crystal	symmetry	system	functional	remark	result	experiment
Na₂Bi₂O₂SSe	No. 99	+1.5% uniaxial strain along [001], other dimensions held	DFT (PBEsol)	-	average electronic part of the relative permittivity 8.308; mean long-wavelength refractive index 2.882	-
wurtzite CdS	-	+2% uniaxial strain along [0001]	AM05	doubtful	average electronic part of the relative permittivity 6.127; mean long-wavelength refractive index 2.475	unstrained CdS (greenockite, P63mc): refractive index = 2.5; unstrained CdS (hexagonal, P63mc): electronic permittivity = 5.3 (298 K)
NaLi₅TePo₂	No. 44	-	r2SCAN meta-GGA	-	average electronic part of the relative permittivity 4.882; mean long-wavelength refractive index 2.209	-
SrZnPtO₄	No. 10	-	DFT-LDA	-	average electronic part of the relative permittivity 4.803; mean long-wavelength refractive index 2.192	-
HfZr2GeO8	P-42m	-	r2SCAN+D3(BJ)-ATM	-	average electronic part of the relative permittivity 4.754; mean long-wavelength refractive index 2.180; refractive index difference n_e − n_o -0.009	-
NaAg₃Cl₃Br	No. 123	-	r2SCAN+D3(BJ)-ATM	-	average electronic part of the relative permittivity 4.163; mean long-wavelength refractive index 2.040	-
K2PbSTe	P21/m	-	DFT (PBEsol)	-	average electronic part of the relative permittivity 5.655; mean long-wavelength refractive index 2.378	-
K₂HSI	No. 11	-	r2SCAN+D3(BJ)-ATM	-	average electronic part of the relative permittivity 2.765; mean long-wavelength refractive index 1.663	-
InBiTa₂O₈	No. 2	-	r2SCAN meta-GGA	-	average electronic part of the relative permittivity 5.249; mean long-wavelength refractive index 2.291	-
SrCu₂Se₂	No. 164	-	GAM	doubtful	average electronic part of the relative permittivity 8.572; mean long-wavelength refractive index 2.928	-
In3GaAl2P4As2	Cm	-	DFT (PBEsol)	doubtful	average electronic part of the relative permittivity 10.88; mean long-wavelength refractive index 3.298	-
Mg₂GaSbN₄	No. 31	-	r2SCAN+D3(BJ)	-	average electronic part of the relative permittivity 5.144; mean long-wavelength refractive index 2.268	-
Na₂Ca₂AsP	No. 115	-	r2SCAN+D3(BJ)	-	average electronic part of the relative permittivity 5.525; mean long-wavelength refractive index 2.350; refractive index difference n_e − n_o 0.001	-
CsK4CuO2Se	P4/mmm	+1.5% uniaxial strain along [001], other dimensions held	DFT (PBEsol)	doubtful	average electronic part of the relative permittivity 3.465; mean long-wavelength refractive index 1.861	-
Au2Ga2SeS3	Cm	-	r2SCAN+D3(BJ)	-	average electronic part of the relative permittivity 6.548; mean long-wavelength refractive index 2.559	-
BSiSbN₄	No. 146	-	DFT (PBEsol)	-	average electronic part of the relative permittivity 4.257; mean long-wavelength refractive index 2.063; refractive index difference n_e − n_o 0.018; lowest q = 0 optical phonon frequency ν_opt (minus sign if imaginary) -34.94 cm-1	-
BaSrBr2I2	Imma	-	r2SCAN meta-GGA	-	average electronic part of the relative permittivity 3.725; mean long-wavelength refractive index 1.930	-
RbKO₂	No. 15	-	r2SCAN meta-GGA	-	average electronic part of the relative permittivity 2.533; mean long-wavelength refractive index 1.592	-
Cs₂Pd₂PtSe₄	No. 69	+1.5% biaxial strain in the (010) plane	DFT (PBEsol)	doubtful	average electronic part of the relative permittivity 7.124; mean long-wavelength refractive index 2.669	-
ZnSe	No. 156	-	r2SCAN+D3(BJ)	-	average electronic part of the relative permittivity 6.351; mean long-wavelength refractive index 2.520	ZnSe (F-43m): refractive index = 2.42 (infrared); ZnSe (cubic, F-43m): electronic permittivity = 5.9
rhombohedral BiAlO₃	-	-	r2SCAN+D3(BJ)	-	average electronic part of the relative permittivity 5.496; mean long-wavelength refractive index 2.344; refractive index difference n_e − n_o -0.059	-
Ag₄Au₂TaNbS₈	No. 115	-	DFT (PBEsol)	-	average electronic part of the relative permittivity 5.837; mean long-wavelength refractive index 2.416	-
Ba₂SiS₄	No. 11	-	r2SCAN meta-GGA	-	average electronic part of the relative permittivity 4.411; mean long-wavelength refractive index 2.100	-
CaMgSe₂	No. 12	-	r2SCAN meta-GGA	-	average electronic part of the relative permittivity 4.411; mean long-wavelength refractive index 2.100	-
Zn₄Se₃SF₄	No. 1	-	DFT (PBEsol)	-	average electronic part of the relative permittivity 4.188; mean long-wavelength refractive index 2.046	-
ScGaO₂Se	No. 99	-	AM05	doubtful	average electronic part of the relative permittivity 6.253; mean long-wavelength refractive index 2.501	-
Ba₅SrSe₂Te₄	No. 12	-	r2SCAN meta-GGA	-	average electronic part of the relative permittivity 5.149; mean long-wavelength refractive index 2.269	-
NaSr₂InI₄Br₂	No. 1	-	r2SCAN+D3(BJ)-ATM	-	average electronic part of the relative permittivity 3.456; mean long-wavelength refractive index 1.859	-
LuAlSi2O7	C2	-	AM05	-	average electronic part of the relative permittivity 3.259; mean long-wavelength refractive index 1.805	-
KGaAsH	No. 156	-	DFT (PBEsol)	doubtful	average electronic part of the relative permittivity 8.365; mean long-wavelength refractive index 2.892	-
RbAgSi₂	No. 123	-	r2SCAN meta-GGA	doubtful	average electronic part of the relative permittivity 4.619; mean long-wavelength refractive index 2.149	-
Cs₂Rb₂AuI₂Cl	No. 10	-	r2SCAN meta-GGA	-	average electronic part of the relative permittivity 2.781; mean long-wavelength refractive index 1.668	-